[RPBE-D3//r²SCAN+rVV10] ZnEt2 adsorbed on fluorinated MgO(111), with 13.1 bridging F per nm², adsorbed as the whole molecule, 1.09 per square nanometre (remark: not checked against measurements): adsorption energy (negative if bound) = -0.54 eV
[HSE06 ΔSCF on r²SCAN+rVV10 geometries] chlorinated (-111) surface of monoclinic HfO2 carrying 2.3 terminal (singly bonded) and 6.9 bridging Cl per nm², O atom (bonded to C, and to Hf of the surface) of intact adsorbed HCOOH, areal coverage of 0.76 per square nanometer (remark: not checked against measurements): O 1s XPS chemical shift referenced to the O atom bonded to C in the free HCOOH molecule = 0.08 eV
[DFT-r2SCAN] regular In atom (as a self-trapping site) near the interface of amorphous HfO2 on amorphous In3GaZn2O8, 3.1 Å into the amorphous In3GaZn2O8 from interface 1, at a site bonded to 5 O, Fermi level at the VBM of amorphous In3GaZn2O8 (remark: one site in one model; not checked against measurements): ΔE_f for charge 0 relative to the neutral site as built = 0.00 eV
[LAK ΔSCF on r²SCAN geometries] TiN(001)/amorphous SiO2/TiN(001) with an excess of 1.7 O atoms nm⁻², Ti atom (bonded to 1 H at 1.74 Å and 6 N at 2.13 to 2.19 Å; bonded to the added H; 2.2 Å into the electrode from the electrode's outer plane) at interstitial H (3.2 Å into the electrode from the electrode's outer plane) in a stack (remark: atoms' shifts narrowly missed their lab check; one small model of the interface): Ti 2p3/2 BE (vs. E_F, calibrated to one measured line) = 454.79 eV, Ti 2p binding energy shift with respect to the average peak position within the electrode without the defect = -0.18 eV
[r²SCAN ΔSCF] Si2N2O [Cmc21], Cu on Si's site, charge -3, atom: Si with 1 O at 1.55 Å and 3 N at 1.77 to 1.78 Å, 3.1 Å from the defect (remark: such values missed their lab check; the frozen core may make Si's shifts 10 to 20% too large): Si 2p core-level binding energy shift from the defect-free crystal = -2.82 eV, initial-state contribution to the Si 2p core-level shift relative to the perfect crystal = -2.74 eV, final-state term of the Si 2p CLS (referenced to the defect-free bulk) = -0.08 eV
[r²SCAN with a full core hole] amorphous multicomponent oxide with In, Ga and Zn cations in a mole ratio of 2:1:1, O atom (of those within 4 Å) whose 1s level changes most at an O vacancy (charge +2) (remark: such values missed their lab check; a learned potential made the glass; some sites aren't minima in HSE06; some sites include a lasting rearrangement of the glass): onset energy E_onset of the O K absorption edge at 0.25 Mb (average of 34 site values, 1 eV broadening, calibrated against the measured ZnO peak) = 531.74 eV, lowest O K-edge XAS onset energy among 34 sites (at a cross section of 0.25 Mb, broadened by 1 eV, aligned to the experimental ZnO peak) = 530.33 eV, O K-edge onset (σ = 0.25 Mb, 1 eV broadening, calibrated to expt. ZnO peak, max. of 34 sites) = 532.82 eV, 1σ dispersion in the onset position of the oxygen K absorption edge over 34 sites = 0.48 eV, mean O K-edge onset energy of the 4 sites coordinated by 2 In and 1 Ga (at a cross section of 0.25 Mb, 1 eV broadening, aligned to the experimental ZnO peak) = 531.79 eV, O K-edge XAS onset energy averaged over the 4 sites coordinated by 2 In, 1 Ga and 1 Zn (at a cross section of 0.25 Mb, broadened by 1 eV, aligned to the experimental ZnO peak) = 531.98 eV
[r²SCAN+rVV10] a single Sb adatom on W(100) (remark: this method missed its lab check on barriers; the slab's magnetism may be an artefact): hopping barrier along the easiest diffusion direction = 1.254 eV, E_d (hopping, second easiest direction) = 1.464 eV
[PBEsol ΔSCF on r²SCAN+rVV10 geometries] clean (10-10)-oriented AlN surface, surface Al atom (bonded to 3 N, and to N of the adsorbate; level with the adsorbate-free surface's top heavy atom; Al-N 1.85 to 1.97 Å, Al-adsorbate N 1.95 Å) beside reacted Ta(NMe2)5 (split into C8H24N4Ta (on Al and N) and C2H6N (on Al)), areal coverage of 0.59 per square nanometer (remark: its lab check passed, but had no case like this; its calibration, in a metal, may not carry over; other products may be lower): Al 2p3/2 binding energy (referenced to the vacuum level of the adsorbate-free surface, calibrated to one measured line) = 78.46 eV
[transition-state theory on r²SCAN+rVV10] TiN(111), with a full layer of NH in the places of the next N, reaction N-Ti(NEtMe)3* + NH3 → N-Ti(NH2)(NEtMe)2* + HNEtMe (co-reactant's ligand exchange; following N-H* + Ti(NEtMe)4 → N-Ti(NEtMe)3* + HNEtMe; the grafted Ti is bonded to one N of the surface), 0.93 nm² slab cell (remark: this method missed its lab check on barriers; a lower path may exist): log10(rate/s⁻¹) per free site from the gas at 1 Torr, 100 °C = -17.3, log10(rate/s⁻¹) per free site from the gas at 1 Torr, 200 °C = -13.2, log10(rate/s⁻¹) per free site from the gas at 1 Torr, 300 °C = -10.6, log10(rate/s⁻¹) per free site from the gas at 1 Torr, 400 °C = -8.7, log10 of the surface reaction rate constant in s⁻¹, starting from the adsorbed state, at 100 °C = -12.2, log10 of the surface reaction rate constant in s⁻¹, starting from the adsorbed state, at 200 °C = -7.3
[a collision-limit estimate on r²SCAN-D4//PBE0-D3(BJ)] gas-phase reaction RuH2(PF3)4 → RuH(PF3)4 + H (remark: not checked against measurements): log10 k_∞ (s⁻¹), upper bound, 200 °C = -17.0, log10 k_∞ (s⁻¹), upper bound, 300 °C = -11.1, log10 k_∞ (s⁻¹), upper bound, 400 °C = -6.9
[optB88-vdW//rev-vdW-DF2] CH3CH(CH3)NCCH3 adsorbed on Al-terminated Ni2Al3(10-11) (remark: the same calculation in rev-vdW-DF2 missed its lab check): reaction energy to form it from the gases CH4, NH3 and H2 = 2.57 eV
[B2GP-PLYP-D3(BJ)//ωB97X-D3(BJ)] gaseous MnCp(CO)(CNMe), name: carbonyl(cyclopentadienyl)(methyl isocyanide)manganese (remark: not checked against measurements; spin-contaminated): vertical detachment energy of the anion = 1.47 eV
[r²SCAN-D4/SMD//B3LYP-D4] Ge–Ge bond-breaking reaction of N(CH3)4⁺/OH⁻ with GeH(OH)2-GeH3, a cluster model for germanium, in water, 1 M pre-complexed etchant, +3 explicit H2O, associative route (remark: this method missed its lab check): G(reactant complex) − G(separated reactants) at 25 °C = -1.1 kJ mol⁻¹, Gibbs energy change at 25 °C on going from the separated reactants to transition state 1 (Ge-O formation accompanied by 2 H transfers) = 27.9 kJ mol⁻¹, ΔG for forming the first intermediate, an adduct, from the separate reactants at 25 °C = 15.1 kJ mol⁻¹, free energy of the Ge–Ge cleavage transition state TS2 at 25 °C relative to the reactants at infinite separation = 55.8 kJ mol⁻¹, relative Gibbs energy ΔG of INT2 (bond cleaved, incoming group bound to the central atom, 25 °C, separated reactants as zero) = 40.8 kJ mol⁻¹, G_rel of the 3rd TS (H transfer, T = 25 °C, zero at separated reactants) = 50.9 kJ mol⁻¹
[HSE06 on r²SCAN geometries] amorphous In-Zn oxide (In:Zn = 2:1), Zn atom (bonded to 4 O; 3.71 Å from the defect) at an O vacancy (charge 0; the missing O was bonded to 1 In and 2 Zn; nearest metals Zn at 1.7 Å, In at 1.8 Å, Zn at 2.4 Å, In at 3.5 Å and In at 3.5 Å) (remark: such values missed their lab check; a learned potential made the glass; includes a lasting rearrangement of the glass): ⁶⁷Zn NQCC (C_Q) = 15.2 MHz
[r²SCAN on HSE06 geometries] HfZrO4 [Pc], Y on Hf's site, polar orthorhombic phase, Hf and Zr in alternate (001) planes, charge +1, spin 1, about C1 symmetry (remark: a lower, rearranged state exists; the defect's images may have set the spin's place): total hafnium spin population = -0.04 electrons, total oxygen spin population = 2.08 electrons, total yttrium spin population = 0.00 electrons, total zirconium spin population = -0.05 electrons
[DFT-r2SCAN] Pd on W's site in amorphous W64B20N16, mean over sites (remark: not checked against measurements; a learned potential made the glass): ΔE_sub, reference: bulk Pd, bulk W = 0.50 eV
[DD-r²SCAN] wurtzite zinc oxide [No. 186], Au replacing Zn, lowest-energy configuration for each charge state (remark: not checked against measurements): trap level E_t − E_v (0/−) = 1.97 eV, dε(0/-1)/dP, referenced to the VBM = 10 meV/GPa, d(E_C − E_T)/dp, 0/-1 level = 6 meV/GPa; vs experimental value: ZnO (P63mc): defect level above the valence band 450 meV (for Au, acceptor, on Zn site)
[r²SCAN+rVV10] MgCp2 + clean Ir(111) adsorption system, coverage 0.98 per nm², reacted: split into MgC5H5 (on Ir) and C5H5 (on Ir), 5 Mg-C bonds opened (remark: this method missed its lab check; other products may be lower): energy of reactive adsorption from the gas phase, negative for exothermic adsorption = -3.81 eV
[PBEsol + Landauer transport] substitutional Mn on the Al site of the Σ9(221)[1-10] symmetric tilt grain boundary in CsCl-type NiAl, solute coverage of 4.06 nm⁻² (remark: the same calculation in r2SCAN missed its lab check on pure metals' clean boundaries; a lower structure may exist; the functionals differ widely on the added resistance; what a magnetic solute adds depends strongly on the functional; may not be converged): excess specific resistance relative to the clean boundary = 0.14 fΩ m², areal resistance = 1.20 fΩ m², 1 − T̄ (T̄ = mean electron transmission probability) = 56.2 %, Landauer conductance per unit area = 0.4667 ×10¹⁵ S/m²
[r²SCAN+rVV10//rev-vdW-DF2] adsorbed CHOH on the silicon-terminated (210) surface of HfSi (indexed with b < c < a) (remark: the same calculation in rev-vdW-DF2 missed its lab check): reaction energy to form it from the gases CH4, H2O and H2 = 1.24 eV
[DFT-r2SCAN] interstitial Si near the interface of HfO2/SiO2 on Si(001), 1.3 Å into the amorphous HfO2 from interface 2, the first interface of SiO2 with HfO2, bonded to 1 Hf + 3 O at charge +2, bonded to 3 O + 1 Si at charge 0, Fermi level at the VBM of Si, against Si (remark: one site in one model; not checked against measurements): formation energy (q = 0) = 2.80 eV
[HSE06 ΔSCF on r²SCAN+rVV10 geometries] α-quartz SiO2(10-10) bearing 7.6 vicinal Si-OH per nm², C atom (in C2H8N, which has no bond to the surface; bonded to 3 H and N; one of 2 alike) of reacted HNMe2 (turned into C2H8N (with H from the slab, with no bond to the surface)), areal coverage of 0.76 per square nanometer (remark: its lab check passed, but had no case like this; other products may be lower): C 1s binding energy (referenced to the vacuum level of the adsorbate-free surface, calibrated to one measured line) = 292.65 eV
[HSE06 on r²SCAN geometries] non-crystalline In2O3, In atom (bonded to 5 O; 3.09 Å from the defect) at an O vacancy with one H 2.8 Å away (charge -1; as H on metal; the missing O was bonded to 4 In; the metals nearest to the vacant site are In at 1.8 Å, In at 2.1 Å, In at 2.1 Å, In at 2.6 Å and In at 3.7 Å) (remark: such values missed their lab check, which had only other elements; a learned potential made the glass; it may ionize in a larger cell; metals trap two of the electrons, and in HSE06 such forms are almost never as stable as charge +1): ¹¹⁵In quadrupole coupling C_Q (eQV_zz/h) = 367 MHz
[r²SCAN+rVV10] W/m-WO3(001) (single adatom, clean surface), unreacted with the surface (remark: this method missed its lab check; may include a change of the surface itself; an atom lies within the surface; rests on an intact structure that is metastable against reacting with the surface): −E_ads, relative to the free atom (positive for stable adsorption) = 6.52 eV
[DD-PBE0 on HSE06 geometries] rutile SnO2 [P42/mnm], Mn on Sn's site, charge 0, spin 3/2, about D2h symmetry, nucleus: Mn with 6 O at 1.94 to 1.96 Å, part of the defect and with the most spin (remark: transition-metal guests' couplings missed their lab check; the orbital term is left out, and may be large): ⁵⁵Mn isotropic hyperfine coupling constant = -129 MHz, ⁵⁵Mn anisotropic hyperfine coupling b (A∥ = a + 2b) = 5.04 MHz
[HISS] H_i defect in amorphous In-Sn oxide, cation ratio In:Sn = 5:1, 155-atom supercell, sample 3 (remark: a learned potential made the glass; not checked against measurements): conduction band minimum minus the (+1/-1) transition level from the lowest formation energy over sites in each charge state (only the hydride included for -1) = -1.05 eV, (+1/-1) charge transition level below the conduction band minimum, between the most stable site of each charge state = -0.38 eV
[harmonic transition-state theory on rev-vdW-DF2] the reaction CCCC(CF)O* → CCCC(C)O* + F* on Al/Cu-terminated η2-CuAl(001) (axes b < c < a) (remark: this method missed its lab check on barriers; the surface itself rearranges): log₁₀ of the forward rate constant k_f (s⁻¹) at 200 °C = 9.5, log₁₀ of the forward rate constant k_f (s⁻¹) at 300 °C = 10.2, log₁₀ of the forward rate constant k_f (s⁻¹) at 400 °C = 10.7, lg(k_rev/s⁻¹) at 300 °C, site-normalised, unit coverages = -9.1
[rev-vdW-DF2] the reaction Co(tmeda)Cl2* + B* → Co(tmeda)Cl* + BCl* on Co(0001), tmeda: tetramethylethylenediamine (remark: this method puts whole depositions too far uphill; a bond is so stretched that an adsorbate may be little more than its pieces; a pose with a barely broken bond is lower): reaction energy with each species adsorbed separately = -0.28 eV
[r²SCAN ΔSCF] amorphous multicomponent oxide with In, Ga and Zn cations in a mole ratio of 5:1:6, hydroxyl's O at interstitial H (charge -1; with two electrons trapped on metals) (remark: a learned potential made the glass; most sites may ionize in a larger cell; some sites aren't minima in HSE06; most sites include a lasting rearrangement of the glass; most sites are probably less stable than at charge +1): O 1s XPS BE shift variability between sites (1 SD, n = 31) = 0.53 eV
[r²SCAN-D4/SMD//B3LYP-D4] aqueous cleavage of the Si-Si bond of Si(OH)-Si at a corner of a ten-atom cage cut from silicon and capped with H, as on a (111) face (a cluster model of silicon) by HF with H3O⁺, 1 M pre-complexed etchant, +3 explicit H2O, associative route (remark: this method missed its lab check; the change with temperature is unreliable; a lower path may exist): log10 of the Eyring rate constant per bond (s⁻¹) at 80 °C and 1 M preassociated etchant = -4.8
[r²SCAN+rVV10 with HSE06 band edges] wurtzite CdS [P63mc], Pt on Cd's site, with the pure elements as reservoirs (remark: not checked against measurements): defect formation energy at mid-gap = 3.02 eV, q minimizing the formation energy E_f(q) at E_F = E_g/2 above the VBM = 0.00 e
[LAK on r²SCAN geometries] amorphous ternary oxide containing gallium and zinc in a mole ratio of 1 to 1, Ga atom (bonded to 4 O; 3.41 Å from the defect) at an O vacancy holding two H (charge 0; as two H on metals; the missing O was bonded to 2 Ga and 1 Zn; nearest metals Ga at 1.8 Å, Ga at 1.9 Å, Zn at 2.4 Å, Zn at 2.6 Å and Ga at 3.4 Å) (remark: such values missed their lab check; a learned potential made the glass; includes a lasting rearrangement of the glass): C_Q (e²qQ/h) of ⁷¹Ga = 23.3 MHz